{"formula": "rhombohedral cadmium sulfide CdS(11-20) surface", "sg": "R3m, No. 160", "case": "10.3 Å film", "experimental value": "CdS (P63mc): electron affinity 4.5 eV (n-type)", "xc": "mBEEF", "CBM depth below vacuum [eV]": 4.18}
{"formula": "monoclinic rhodium tin telluride RhSnTe(110) surface", "sg": "P21/c, No. 14", "case": "8.8 Å film", "xc": "HSE06 hybrid DFT", "CBM depth below vacuum [eV]": 4.73}
{"formula": "monoclinic barium thorium silver selenide Ba2ThAg2Se5(010) surface", "sg": "C2/m, No. 12", "case": "4.3 Å film", "xc": "r2SCAN meta-GGA", "CBM depth below vacuum [eV]": 2.57}
{"formula": "monoclinic zirconium sulfide ZrS2(100) surface", "sg": "P21/m, No. 11", "case": "14.4 Å film", "xc": "EV93", "CBM depth below vacuum [eV]": 4.30}
{"formula": "AcOH", "sg": "F-43m", "case": "(110) surface, 6.2 Å film", "xc": "DFT (PBEsol)", "CBM depth below vacuum [eV]": 0.95}
{"formula": "GaBP2", "sg": "P3m1", "case": "(11-20) surface, 8.7 Å film", "xc": "HSE06 hybrid DFT", "CBM depth below vacuum [eV]": 4.04}
{"formula": "Rb2PdO2", "sg": "Immm", "case": "(010) surface, 12.3 Å film", "xc": "DFT (PBEsol)", "CBM depth below vacuum [eV]": 1.68}
{"formula": "Cd4HgSeTe4", "sg": "Cm", "case": "(010) surface, 9.1 Å film", "xc": "HISS", "CBM depth below vacuum [eV]": 3.78}
{"formula": "NaBaAgSnSe4", "sg": "I-4", "case": "(100) surface, 14.8 Å film", "xc": "r²SCAN+SOC", "CBM depth below vacuum [eV]": 4.06}
{"formula": "orthorhombic cesium rubidium magnesium bromide CsRb2MgBr5(100) surface", "sg": "Immm, No. 71", "case": "5.2 Å film", "xc": "HSE06 hybrid DFT", "CBM depth below vacuum [eV]": 1.40}
{"formula": "orthorhombic Al3PAs2(010) surface", "sg": "Cmc21, No. 36", "case": "10.3 Å film", "xc": "TPSS", "CBM depth below vacuum [eV]": 3.77}
{"formula": "monoclinic Ge2Si(100) surface", "sg": "C2, No. 5", "case": "8.3 Å film, hydrogen-capped", "xc": "WC", "CBM depth below vacuum [eV]": 3.50}